DFT results

crystal  symmetry  system  functional  remark  result
SiC  P63mc  Zr on Si's site at the single Shockley stacking fault (3,1) on (0001), 4H polytype, Zhdanov numbers counted towards the Si face, charge 0  r2SCAN (VASP)  -  relaxation volume Ω_rel in the bulk-like region distant from the fault 10.8 Å³
pristine TiN(100)  -  reaction Ru(EtCp)(dmpd) → Ru(EtCp)* + dmpd* (Ru(EtCp)(dmpd) = (2,4-dimethylpentadienyl)(ethylcyclopentadienyl)ruthenium) at a full inhibitor layer of butylphosphonic acid (bound by BuPO3H2 → PC4H10O3* + ½ H2; 5.6 per nm²), less one molecule per cell,, surface cell area 1.78 nm², p = 10 Pa  transition-state theory on optB88-vdW//r2SCAN+rVV10  not checked against measurements; a surface atom is drawn up, over an unknown barrier; from a constrained structure, not a true saddle; its electronic state is in doubt; with estimated vibrations  decadic logarithm of the rate coefficient in s⁻¹ for reaction out of the adsorbed state at 250 °C -62.7
zinc-blende-type AlN alloyed with Mg and Zr at cation fractions of 8.33% and 8.33%, respectively  -  no applied stress, one SQS realization with cell contents Al40Mg4Zr4N48  HSE06 on r2SCAN+rVV10 geometries  not checked against measurements  energy above the wurtzite phase 60.2 meV per formula unit
H⁺ fragment ion production via e⁻ + MoH6 → MoH5 + H⁺ + 2e⁻ in the gas phase  -  -  CCSD(T)//ωB97X-D3(BJ)  not checked against measurements  0 K thermochemical limit for the reaction 16.22 eV
gas-phase reaction Ti(iPr)Cl3 → TiCl3 + iPr  -  -  r2SCAN-D4//PBE0-D3(BJ)  -  reaction enthalpy for bond cleavage at 298 K 199.7 kJ mol⁻¹
bare, unpassivated (-111) surface of the monoclinic polymorph of HfO2  -  surface Hf atom (bonded to 6 O and H, and to C of the adsorbate; 1.5 Å below the adsorbate-free surface's top heavy atom) beside intact adsorbed HfCp(NMe2)3, at a coverage of 0.76/nm²  r2SCAN ΔSCF on r2SCAN+rVV10 geometries  its lab check passed, but had no case like this; its calibration, in a metal, may not carry over; less sure for a transition metal in a compound  Hf 4f7/2 binding energy (referenced to the vacuum level of the adsorbate-free surface, calibrated to one measured line) 21.58 eV
amorphous Si3N4 with 4.3 NH2 and 4.3 NH per nm²  -  reaction NH2* + Si(nBu)(OH)3 → C4H11O3Si* + NH3 (Si(nBu)(OH)3 = butyltrihydroxysilane), 1.16 nm² cell, gas at 10 Pa  transition-state theory on optB88-vdW//r2SCAN+rVV10  r2SCAN+rVV10 missed its lab check on sticking probabilities; its edge-sharing tetrahedra may be unusually reactive; one patch of a glass that a learned potential made; the slab has a lower form; with estimated vibrations  log10 of the net rate per site in s⁻¹ at 150 °C, ignoring competing reactions -0.6; log10 of the net rate per site in s⁻¹ at 250 °C, ignoring competing reactions -0.1; log10 of the net rate per site in s⁻¹ at 350 °C, ignoring competing reactions -0.7; log10 of the net rate per site in s⁻¹ at 450 °C, ignoring competing reactions -1.1
the reaction AlH(CH3)2* → AlH(CH3)* + CH3* on Al/Sc-terminated Al3Sc(111) precovered with 16.4 Al per nm²  -  1.16 nm² cell  RPBE//rev-vdW-DF2  this method puts whole depositions too far uphill; the surface itself rearranges; the layer rearranges into a lower form than its reference; an adsorbed state may be short-lived  reaction energy E_rxn, non-interacting separate adsorbates 0.02 eV
SiHF* → SiF* + H* on the Si-terminated (10-11) surface of hexagonal MoSi2  -  -  RPBE//rev-vdW-DF2  not checked against measurements  reaction energy E_rxn, non-interacting separate adsorbates -0.42 eV
aqueous SiH2(SiH3)–Cl + H2O reaction (Si–Cl cleavage, cluster model of Si following a halogen etch)  -  associative pathway in pure water, 3 extra explicit H2O  PBE0-D3(BJ)/SMD//B3LYP-D4  this method missed its lab check; the change with temperature is unreliable; rough, as its top isn't a saddle  log10 of the per-bond transition state theory rate in s⁻¹ at 80 °C in pure H2O 8.2; log10 of the per-bond transition state theory rate in s⁻¹ at 160 °C in pure H2O 7.9
pre-reactive complex in the gas-phase reaction of MoF6 with HN(CH3)2 forming Mo(N(CH3)2)F5 and HF  -  total electron spin 0  ωB97X-D3(BJ)  -  r_Mo–F (bond cleaved in the reaction) 1.87 Å; Mayer bond order of the reaction's scissile Mo–F bond 0.92; r_H–N (bond cleaved in the reaction) 1.02 Å; Mayer bond order of the reaction's scissile H–N bond 0.94; Mo–N separation for the bond created by the reaction 2.31 Å; Mayer bond order (MBO) of the Mo–N bond created during the reaction 0.57
periclase (MgO)  -  Se_{O}, charge-neutral  HSE06  -  on-site IFC of Se (isotropic) 23.4 eV/Å²
HfZrO4  Pc  W_{Hf}–V_{Zr}, polar orthorhombic phase, Hf and Zr in alternate (001) planes, charge -2, atom: O with 1 W at 1.83 Å, 1 Hf at 2.34 Å and 1 Zr at 2.39 Å, 1.8 Å from the defect  HSE06 ΔSCF on r2SCAN geometries  such values missed their lab check  O 1s XPS chemical shift vs. the equivalent site in the defect-free crystal 0.82 eV; ΔE_B(O 1s) relative to the perfect-crystal O site average 0.58 eV
gas-phase reaction Al(CH3CH(CH2)CH3)2Cp → Al(CH3CH(CH2)CH3)2 + Cp  -  -  r2SCAN-D4//PBE0-D3(BJ)  not checked against measurements  reaction enthalpy at 298 K 322.2 kJ mol⁻¹
oxygen vacancy point defect in non-crystalline InGaZnO4  -  mean of 6 O sites, each with 3 In + 1 Ga nearest neighbours  HSE06  a learned potential made the glass; not checked against measurements; the RPA puts such levels lower in energy; some of its traps are shallow in r2SCAN, and may ionise in a larger cell  (0/2+) level's depth below the conduction band minimum 0.00 eV; position of the +2/0 charge-state transition below the conduction band bottom, once each charge state has taken any downhill hop -0.34 eV; thermodynamic +2/0 transition level measured down from the CBM, both charges on a single site 0.04 eV
InAs  F-43m  (111) intrinsic stacking fault, ε_⊥ = −3% (tension positive), energies as enthalpies at the resulting constant normal stress  LDA on r2SCAN geometries  not checked against measurements  fault energy per unit area 43.7 mJ/m²
the gas-phase oxygen transfer MoOCl4 + CO → MoCl4 + CO2  -  -  ωB97X-D3(BJ)  -  charge on Mo in the first product from Hirshfeld population analysis 0.61 e; r_C–O (new bond in product 2) 1.16 Å; MBO of the newly formed C–O bond in product 2 2.11; partial atomic charge of carbon in the second product (Hirshfeld method) 0.35 e
In-Ga-Zn oxide (amorphous, 5:1:3 metal atomic ratio)  -  O atom (neighbours Zn at 1.91 Å (which has 4 O), In at 2.10 Å (5 O), Zn at 2.19 Å (5 O), In at 2.34 Å (6 O)), pristine structure from quench run 4, 1 eV line broadening, absolute energy scale set by the measured peak of ZnO  r2SCAN with half a core hole  such values missed their lab check; a learned potential made the glass  O K-edge absorption onset at a cross section of 0.25 Mb 531.20 eV; O K-edge XAS centroid (528–548 eV) 538.64 eV; oxygen K-edge absorption peak energy (1st of 4 peaks) 534.8 eV; O K-edge XAS peak position (peak 2 of 4) 539.2 eV; O K-edge XAS peak energy E_peak (3rd of 4) 541.6 eV; O K-edge XAS peak position (4th of 4 peaks) 543.4 eV
Hf0.5Zr0.5O2:Lu (Pca2₁, 6.25% cation-site substitution, 1.56% of O sites vacant for charge balance)  -  (111) growth plane, 0% biaxial strain, disorder represented by a single quasi-random Hf15Zr15Lu2O63 supercell  r2SCAN+rVV10  -  mean Bader net atomic charge on lutetium 2.21 e; mean Bader net atomic charge on hafnium 2.73 e; mean Bader net atomic charge on zirconium 2.69 e; mean Bader net atomic charge on oxygen -1.36 e
α-cristobalite SiO2(101) with 4.9 Si-H per nm²  -  etch step (*O)3SiH + HF(g) + NH3(g) → (*O)2SiHF + *OH + NH3(g) (HF breaking the Si-O back bond, with NH3 as the proton's relay), simulation cell of 1.63 nm²  r2SCAN+rVV10  the saddle covers only a later part of the step  Si-F distance at the transition state (a bond that the reaction forms) 1.63 Å; N-H distance at the transition state (a bond that the reaction forms) 1.02 Å; O-H distance at the transition state (a bond that the reaction forms) 1.19 Å; scissile F–H bond length in the transition structure 2.30 Å; scissile N–H bond length in the transition structure 1.31 Å; scissile Si–O bond length in the transition structure 1.96 Å
gaseous ZrOF  -  name: fluorooxozirconium  binary-encounter-Bethe (BEB) theory on Hartree-Fock orbitals with an ωB97M-V threshold  not checked against measurements; Hartree-Fock's electronic state may differ from DFT's  total electron-impact ionization cross section at 50 eV 6.21 Å²; total electron-impact ionization cross section at 70 eV 6.68 Å²; total electron-impact ionization cross section at 100 eV 6.69 Å²; total electron-impact ionization cross section at 200 eV 5.64 Å²; total electron-impact ionization cross section at 500 eV 3.51 Å²; total electron-impact ionization cross section at 1000 eV 2.19 Å²
the gas-phase reaction [Li(OMe)]2 → 2 Li(OMe)  -  -  a collision-limit estimate on CCSD(T)//PBE0-D3(BJ)  not checked against measurements  log10 of the upper-bound first-order rate constant (s⁻¹) in the high-pressure limit at 200 °C -9.9; log10 of the upper-bound first-order rate constant (s⁻¹) in the high-pressure limit at 300 °C -5.3; log10 of the upper-bound first-order rate constant (s⁻¹) in the high-pressure limit at 400 °C -2.0
Al  Fm-3m  cleavage through a sheet of interstitial H in the (111) plane, 3.63 H per nm² or 1 per 4 primitive cells of the plane, neutral cell, cut between atomic planes 2.30 Å apart  r2SCAN+rVV10 on r2SCAN geometries  not checked against measurements  relaxed work of separation W_sep (both surfaces combined) 1.842 J m⁻²
gas-phase reaction MoF5(NCO) → MoF5 + NCO  -  -  a collision-limit estimate on ωB97M(2)//PBE0-D3(BJ)  not checked against measurements  log10 of the upper-bound first-order rate constant (s⁻¹) in the high-pressure limit at 200 °C -7.2; log10 of the upper-bound first-order rate constant (s⁻¹) in the high-pressure limit at 300 °C -2.5; log10 of the upper-bound first-order rate constant (s⁻¹) in the high-pressure limit at 400 °C 0.7
cubic BN  -  F_{N}, charge state +1, 1 unpaired electron, free-carrier scattering neglected, defect concentration 1 × 10²⁰ cm⁻³  HSE06 (partly with r2SCAN force constants) + T-matrix and Boltzmann transport  the same calculation in r2SCAN missed its lab check on dopants that give free carriers; the defect's scattering is probably a little low; leaves out scattering by the defect's spin or reorientation; from a small supercell, whose images affect the defect strongly; rough, as an atom is too loosely held to be harmonic; rough, as its distortion may be an artifact of one k-point  mean phonon-defect scattering rate at 3 THz (force-constant perturbation only) 29 ns⁻¹; mean phonon-defect scattering rate at 4 THz (force-constant perturbation only) 550 ns⁻¹; mean phonon-defect scattering rate at 6 THz (force-constant perturbation only) 18 ns⁻¹; mean phonon-defect scattering rate at 8 THz (force-constant perturbation only) 99 ns⁻¹; mean phonon-defect scattering rate at 12 THz (force-constant perturbation only) 73 ns⁻¹; mean phonon-defect scattering rate at 16 THz (force-constant perturbation only) 120 ns⁻¹
H interstitial in amorphous In-Ga-Zn-O (In:Ga:Zn = 1:4:1)  -  model 2 (174 atoms/cell)  DD-PBE0  a learned potential made the glass; the activation energy is too high, to judge by measurements  percolation threshold energy for long-range hopping above the most stable site, charge state +1 1.47 eV
a-In-Zn-O (cation ratio In:Zn = 1:1)  -  O atom (bonded to 2 In and 2 Zn; 3.19 Å from the defect) at an O vacancy holding one H (charge -1; as H on metal; the missing O was bonded to 2 In and 1 Zn; nearest metals In at 1.6 Å, In at 1.8 Å, Zn at 2.3 Å, In at 3.2 Å and In at 3.3 Å)  r²SCAN  not checked against measurements; a learned potential made the glass; the structure isn't a minimum in HSE06; it may ionize in a larger cell; metals trap two of the electrons, and in HSE06 such forms are almost never as stable as charge +1; without the cell's charged background, about 0.2 eV higher per unit of positive charge; with the core hole its sign may differ  initial-state ΔBE(O 1s) vs. the O mean in the defect-free film 0.12 eV; initial-state O 1s core-level binding energy shift relative to the same atom in the defect-free structure -0.12 eV
the gas-phase dissociative electron attachment e⁻ + GaMe2(PH3) → GaMe(PH3) + CH3⁻  -  -  ωB97M-V//ωB97X-D3(BJ)  not checked against measurements  0 K thermochemical limit for the reaction 1.43 eV
bare W(110) as against amorphous SiO2 with 4.1 × 10¹⁴ OH/cm²  -  initial uptake of Hf(NO3)4 with no inhibitor, precursor partial pressure 10 Pa  transition-state theory on r2SCAN+rVV10 (no better than guessing on published processes)  this method missed its lab check on sticking probabilities; first steps on ideal surfaces, not a film's selectivity; one patch of a glass that a learned potential made; the slab has a lower form; this approach missed its lab check on selectivity; uptake on W(110) may be too high  log10 of the uptake rate ratio of W(110) to SiO2 at 250 °C 2.6; log10 of the uptake rate ratio of W(110) to SiO2 at 350 °C 3.2
gas-phase reaction WCl6 + NH3 → WCl5(NH2) + HCl  -  -  transition-state theory on ωB97M(2)//PBE0-D3(BJ)  not checked against measurements; the barrier from the reactants' complex may be much higher  common logarithm of the pseudo-unimolecular rate constant in s⁻¹ at 200 °C with the co-reactant at 100 Pa -5.5; common logarithm of the pseudo-unimolecular rate constant in s⁻¹ at 300 °C with the co-reactant at 100 Pa -4.0; common logarithm of the pseudo-unimolecular rate constant in s⁻¹ at 400 °C with the co-reactant at 100 Pa -3.0
bare Cu(111)  -  tetrakis(dimethylamido)hafnium adsorbed on a full inhibitor layer of CF3COOH (bound by CF3COOH → C2O2F3* + ½ H2; 6.1 per nm²), less one molecule per cell,, 1.48 nm² cell  r2SCAN+rVV10  not checked against measurements  molecular adsorption energy (negative if bound) -1.19 eV
RhAl  Pm-3m  isolated [111] nanowire with a diameter of 0.96 nm, made, 28 atoms per unit cell, composition Al14Rh14  r²SCAN  -  density of states at the Fermi level 0.670 states/(eV atom)